[r2SCAN+rVV10] HfCl3 in Pmmn: mean atomic volume = 25.7 Å³ per atom